Computed values

Compound	System	Method	sum of In atomic spin populations [electrons]	sum of N atomic spin populations [electrons]	sum of O atomic spin populations [electrons]
cubic diindium trioxide	N at an interstitial site, +2 charge state, S = 1/2, symmetry close to C1	HSE	0.02	0.65	0.33